{"formula": "MgHfO3 (magnesium hafnate)", "sg": "Cm", "xc": "SevenNet-l3i5 (machine-learned potential)", "formation energy per atom [eV/atom]": -3.1}